Calculated properties

We ran r2SCAN on HgCu<sub>2</sub>SiSeTe<sub>3</sub> in Cm (+3% (100) biaxial strain) and found that its energy relative to the unstrained cell is 15.97 meV/atom and its mean in-plane stress, positive in tension is 3.142 GPa.

We ran r2SCAN on FeIr2Co in Pmmn (-1% biaxial strain in the (001) plane) (remark: doubtful) and found that its energy relative to the unstrained cell is 3.846 meV/atom and its mean in-plane stress, positive in tension is -4.864 GPa.

When Sn<sub>2</sub>Cd<sub>2</sub>PSb<sub>3</sub> in C2 (-2.4% (001) biaxial strain) is calculated with SOGGA, the energy relative to the unstrained cell is 8.478 meV/atom and the mean in-plane stress, positive in tension is -1.746 GPa.

We ran r2SCAN on Rb2PdH6 in Fm-3m (+0.5% biaxial strain in the (001) plane) and found that its energy relative to the unstrained cell is 0.072 meV/atom and its mean in-plane stress, positive in tension is 0.132 GPa.